{"formula": "amorphous Si₃N₄ surface with 4.3 NH₂ nm⁻² and 4.3 NH nm⁻²", "case": "reaction N-H* + MoCl5 → N-MoCl4* + HCl at a full inhibitor layer of butanoic acid (bound by nPrCOOH + NH2* → C4H7O2* + NH3; 4.3 per nm²), less one molecule per cell,, surface cell area 1.16 nm², p = 10 Pa", "xc": "transition-state theory on r2SCAN+rVV10", "remark": "not checked against measurements; from a constrained structure, not a true saddle; its edge-sharing tetrahedra may be unusually reactive; one patch of a glass that a learned potential made; the slab has a lower form; the true top may be higher; with estimated vibrations", "activation energy for reaction out of the adsorbed state from the Arrhenius equation at 400 °C [eV]": 1.35, "log10 of the prefactor of the reaction from the adsorbed state in s⁻¹ at 400 °C": 13.2, "log10 of the surface reaction rate constant relative to the adsorbed state, k in s⁻¹, T = 400 °C": 3.1, "log10 of the reactive sticking probability at 400 °C": -8.8}
{"formula": "bare Ru(0001) surface", "case": "reaction MoO2Cl2 → MoO2Cl* + Cl* at a full inhibitor layer of butylphosphonic acid (bound by BuPO3H2 → PC4H10O3* + ½ H2; 5.7 per nm²), less one molecule per cell,, surface cell area 1.57 nm², p = 10 Pa", "xc": "transition-state theory on r2SCAN+rVV10", "remark": "not checked against measurements; from a constrained structure, not a true saddle; the reference layer relaxed to a lower form; with estimated vibrations", "activation energy for reaction out of the adsorbed state from the Arrhenius equation at 400 °C [eV]": 0.36, "log10 of the prefactor of the reaction from the adsorbed state in s⁻¹ at 400 °C": 13.2, "log10 of the surface reaction rate constant relative to the adsorbed state, k in s⁻¹, T = 400 °C": 10.6, "log10 of the backward rate constant (s⁻¹) at 400 °C": 13.1, "log10 of the forward rate per site in s⁻¹ at 400 °C, ignoring the reverse reaction": 4.2}
{"formula": "amorphous HfO₂ surface with an OH density of 6.7 nm⁻²", "case": "reaction O-H* + HfCp2Me2 → O-Hf(C5H5)2Me* + CH4 (HfCp2Me2 = bis(cyclopentadienyl)dimethylhafnium) at a full inhibitor layer of (dimethylamino)trimethylsilane (bound by SiMe3(NMe2) + H* → SiC3H9* + C2H7N; 2.5 per nm²), less one molecule per cell,, surface cell area 1.19 nm², p = 10 Pa", "xc": "transition-state theory on HSE06-D3(BJ)//r2SCAN+rVV10", "remark": "not checked against measurements; one patch of a glass that a learned potential made; with estimated vibrations", "activation energy for reaction out of the adsorbed state from the Arrhenius equation at 250 °C [eV]": 1.18, "log10 of the surface reaction rate constant relative to the adsorbed state, k in s⁻¹, T = 250 °C": -0.2, "log10 of the backward rate constant (s⁻¹) at 250 °C": -7.3, "log10 of the reactive sticking probability at 250 °C": -6.7}
{"formula": "amorphous SiO₂ surface with an OH density of 4.1 nm⁻²", "case": "reaction O-H* + HfCl4 → O-HfCl3* + HCl at a full inhibitor layer of CF3COOH (bound by CF3COOH + OH* → C2O2F3* + H2O; 3.4 per nm²), less one molecule per cell,, surface cell area 1.45 nm², p = 10 Pa", "xc": "transition-state theory on HSE06-D3(BJ)//r2SCAN+rVV10", "remark": "not checked against measurements; one patch of a glass that a learned potential made; the slab has a lower form; with estimated vibrations", "activation energy for reaction out of the adsorbed state from the Arrhenius equation at 250 °C [eV]": 0.57, "log10 of the surface reaction rate constant relative to the adsorbed state, k in s⁻¹, T = 250 °C": 7.6, "log10 of the backward rate constant (s⁻¹) at 250 °C": 12.0, "log10 of the reactive sticking probability at 250 °C": -1.4}
{"formula": "bare TiN(100) surface", "case": "reaction Ru(C6H6)(chd) → Ru(chd)* + C6H6* (Ru(C6H6)(chd) = (benzene)(1,3-cyclohexadiene)ruthenium) at a full inhibitor layer of acetylacetone (enol) (bound by Hacac → C5H7O2* + ½ H2; 3.4 per nm²), less one molecule per cell,, surface cell area 1.78 nm², p = 10 Pa", "xc": "transition-state theory on rev-vdW-DF2//r2SCAN+rVV10", "remark": "not checked against measurements; from a constrained structure, not a true saddle; its electronic state is in doubt; with estimated vibrations", "activation energy for reaction out of the adsorbed state from the Arrhenius equation at 250 °C [eV]": 1.67, "log10 of the surface reaction rate constant relative to the adsorbed state, k in s⁻¹, T = 250 °C": -3.0, "log10 of the forward rate per site in s⁻¹ at 250 °C, ignoring the reverse reaction": -12.9}
{"formula": "amorphous Al2O3 with 7.2 F per nm²", "case": "reaction F* + MoOCl4 → Cl* + MoOFCl3, 1.11 nm² cell, gas at 10 Pa", "xc": "transition-state theory on rev-vdW-DF2//r2SCAN+rVV10", "remark": "this method missed its lab check on sticking probabilities; a lower path may exist; includes a rearrangement of the surface; one patch of a glass that a learned potential made; the slab has a lower form", "activation energy for reaction out of the adsorbed state from the Arrhenius equation at 250 °C [eV]": 1.06, "log10 of the surface reaction rate constant relative to the adsorbed state, k in s⁻¹, T = 250 °C": 1.5}
{"formula": "amorphous Ta2O5 with 4.7 OH per nm²", "case": "reaction O-H* + RuCp2 → O-Ru(C5H5)* + CpH (RuCp2 = bis(cyclopentadienyl)ruthenium), 1.27 nm² cell, gas at 10 Pa", "xc": "transition-state theory on optB88-vdW//r2SCAN+rVV10", "remark": "r2SCAN+rVV10 missed its lab check on sticking probabilities; one patch of a glass that a learned potential made; the slab has a lower form", "activation energy for reaction out of the adsorbed state from the Arrhenius equation at 250 °C [eV]": 1.18, "log10 of the surface reaction rate constant relative to the adsorbed state, k in s⁻¹, T = 250 °C": 0.7, "log10 of the backward rate constant (s⁻¹) at 250 °C": 9.1, "log10 of the reactive sticking probability at 250 °C": -9.3}
{"formula": "bare Mo(110) surface", "case": "reaction Ru(EtCp)2 → C14H17Ru* + H* (by C-H scission; Ru(EtCp)2 = bis(ethylcyclopentadienyl)ruthenium) at a full inhibitor layer of pyridine (bound by pyridine → C5H4N* + ½ H2; 4.6 per nm²), surface cell area 1.54 nm², p = 10 Pa", "xc": "transition-state theory on rev-vdW-DF2//r2SCAN+rVV10", "remark": "not checked against measurements; the inhibitors move aside, over an unknown barrier; with estimated vibrations", "activation energy for reaction out of the adsorbed state from the Arrhenius equation at 250 °C [eV]": 1.63, "log10 of the surface reaction rate constant relative to the adsorbed state, k in s⁻¹, T = 250 °C": -2.8, "log10 of the backward rate constant (s⁻¹) at 250 °C": 9.1, "log10 of the reactive sticking probability at 250 °C": -15.7}
{"formula": "bare Cu(111)", "case": "reaction [CO2]H* + RuO4 → [CO2]ORuO2(OH)* at a full inhibitor layer of HCOOH (bound by HCOOH → CHO2* + ½ H2; 6.7 per nm²), 1.48 nm² cell, gas at 10 Pa", "xc": "transition-state theory on optB88-vdW//r2SCAN+rVV10", "remark": "not checked against measurements; with estimated vibrations", "activation energy for reaction out of the adsorbed state from the Arrhenius equation at 250 °C [eV]": 1.03, "log10 of the surface reaction rate constant relative to the adsorbed state, k in s⁻¹, T = 250 °C": 3.2, "log10 of the backward rate constant (s⁻¹) at 250 °C": 1.3, "log10 of the reactive sticking probability at 250 °C": -4.6}
{"formula": "bare W(110)", "case": "reaction Hf(MeCp)2Me(OMe) → C14H19HfO* + H* (by C-H scission; Hf(MeCp)2Me(OMe) = methoxo(methyl)bis(methylcyclopentadienyl)hafnium) at a full inhibitor layer of ethanol (bound by EtOH → C2H5O* + ½ H2; 6.7 per nm²), less one molecule per cell,, 1.48 nm² cell, gas at 10 Pa", "xc": "transition-state theory on r2SCAN+rVV10", "remark": "not checked against measurements; the reference layer relaxed to a lower form; with estimated vibrations", "activation energy for reaction out of the adsorbed state from the Arrhenius equation at 250 °C [eV]": 1.80, "log10 of the prefactor of the reaction from the adsorbed state in s⁻¹ at 250 °C": 10.7, "log10 of the surface reaction rate constant relative to the adsorbed state, k in s⁻¹, T = 250 °C": -6.6, "log10 of the reactive sticking probability at 250 °C": -19.6}
{"formula": "W native oxide, modeled as a-WO₃ with 4.1 OH/nm²", "case": "reaction O-H* + RuCpEt(CO)2 → O-Ru(C5H5)(CO)2* + C2H6 (RuCpEt(CO)2 = dicarbonyl(cyclopentadienyl)(ethyl)ruthenium), surface cell area 1.46 nm², p = 10 Pa", "xc": "transition-state theory on HSE06-D3(BJ)//r2SCAN+rVV10", "remark": "r2SCAN+rVV10 missed its lab check on sticking probabilities; a lower path may exist; one patch of a glass that a learned potential made", "activation energy for reaction out of the adsorbed state from the Arrhenius equation at 250 °C [eV]": 0.65, "log10 of the surface reaction rate constant relative to the adsorbed state, k in s⁻¹, T = 250 °C": 6.9, "log10 of the backward rate constant (s⁻¹) at 250 °C": -5.6, "log10 of the reactive sticking probability at 250 °C": -3.2}